Simulation summary

At the RPBE//rev-vdW-DF2 level, the surface reaction Al(C₂H₅)₃Br(ads) + ScBr₂(ads) → Al(C₂H₅)₂Br(ads) + Sc(C₂H₅)Br₂(ads) on Al/Sc-terminated Al₃Sc(111) (remark: this method puts whole depositions too far uphill) shows a reaction energy (each species adsorbed separately) of -0.47 eV.

According to B3LYP-D4/C-PCM, the second transition state in the aqueous cleavage of the Si-N bond of Si(OSiH3)2(OH)-NHSiH3 (a cluster model of silicon oxynitride) by H3PO4 (3 further explicit waters, etchant at 1 mol/L, associative path; at this point: Si-N breaks) has a Si-N distance (bond to the leaving group) of 2.464 Å and a magnitude of the imaginary frequency of 129 cm-1.

According to DFT (PBEsol), the Al vacancy on Al/Lu-terminated C15 Al2Lu(110) (ideal cut, lowest-energy termination) (remark: the same calculation in r2SCAN missed its lab check on pure metals' adatoms; its lowest form is Al vacancy plus Al on Lu's site plus Lu on Al's site; this ideal face wouldn't be stable in equilibrium) has a migration barrier (along [-110]) of 0.87 eV, an activation energy of diffusion, formation plus migration (along [-110], stoichiometric crystal at 300 °C) of 1.70 eV and a migration barrier counted from the lowest metastable state on its path (along [-110]) of 0.80 eV.

According to rev-vdW-DF2, the reaction Al(Me-amd)I* → Al(Me-amd)* + I* on Al/Co-terminated CoAl(110) (Me-amd: N,N'-dimethylacetamidinate) has a Al-I distance in the transition state (breaking bond) of 4.53 Å, a magnitude of the transition state's imaginary frequency (rigid slab) of 30 cm-1, a net Bader charge on the adsorbate in the transition state of 0.60 e and a zero-point correction to the forward barrier of 0.00 eV.

According to optB88-vdW//rev-vdW-DF2, the CH₃/NiAl(110) adsorption system (Al/Ni-terminated, 6.4 CH/nm² preadsorbed) (0.94 nm² cell) (remark: the same calculation in rev-vdW-DF2 missed its lab check on clean surfaces; the layer rearranges into a lower form than its reference) has an adsorption energy (negative if bound) of -1.62 eV and a change in adsorption energy from the clean surface (positive if weaker) of -0.03 eV.

At the RPBE level, Ru vacancy migration along the Σ3 [11̄0](111) symmetric tilt GB of RuAl (CsCl structure) (remark: not checked against measurements) shows a segregation energy from the same defect in bulk RuAl (negative if bound) of -0.64 eV.

According to DFT (r2SCAN), an O atom (bonded to 3 Ga; 2.92 Å from the defect) at an O vacancy holding one H (charge +1; as H on metal; the missing O was bonded to 1 In and 2 Ga; nearest metals Ga at 1.8 Å, In at 2.1 Å, Ga at 2.8 Å, Ga at 3.2 Å and Ga at 3.2 Å) in amorphous multicomponent oxide with In, Ga and Zn cations in a mole ratio of 1:3:2 (remark: not checked against measurements; a learned potential made the glass; without the cell's charged background, about 0.2 eV higher per unit of positive charge; with the core hole its sign may differ) has an initial-state O 1s binding-energy shift (relative to its element's mean in the defect-free film) of 0.79 eV and an initial-state O 1s binding-energy shift (relative to the same atom without the defect) of 0.04 eV.

At the rev-vdW-DF2 with HSE06 band edges level, a H-on-O substitution in rutile germanium(IV) oxide (with the pure elements as reservoirs) (remark: not checked against measurements) shows a formation energy with Fermi level in mid gap of 3.15 eV and a most stable charge with Fermi level in mid gap of 1 e.

According to scalar-relativistic PBE0, an isolated Cl⁰–Ga⁰ atom pair (lowest electronic state found, relative to the separate atoms) (remark: not checked against measurements) has an interaction energy (1.1 Å apart) of 50.43 eV, an interaction energy (1.2 Å apart) of 31.81 eV, an interaction energy (1.3 Å apart) of 19.09 eV, an interaction energy (1.4 Å apart) of 10.49 eV, an interaction energy (1.5 Å apart) of 4.751 eV and an interaction energy (1.6 Å apart) of 0.981 eV.

At the HSE06 on r2SCAN+rVV10 geometries level, ZrO₂ + 6.25 at.% Si (cation basis), orthorhombic Pbca, antipolar (clamped to the polar phase's (111) plane at -1% biaxial strain, in its own lowest orientation, one quasi-random Zr30Si2O64 cell) (remark: not checked against measurements) shows an energy relative to the polar Pca21 film of 30.9 meV per formula unit.

According to HSE06-D3//r2SCAN+rVV10, AlMe2Cl adsorbed on bare hexagonal La2O3(0001) (coverage 0.83 per nm², intact) (remark: not checked against measurements; counts from the monomer, though the vapour can be largely dimers) has an adsorption energy (negative if bound) of -3.17 eV.

At the r2SCAN + Landauer transport level, the fcc copper (111) junction containing 45.2 oxygen atoms per square nanometre at the interface (listed from the bottom up, close-packed rows parallel, the two leads aligned) (remark: this method missed its lab check on sharp joins of pure metals; an idealized interface; a lower structure may exist) shows a specific resistance of one spin channel alone (spin up) of 1130 fΩ m² and a specific resistance of one spin channel alone (spin down) of 24.8 fΩ m².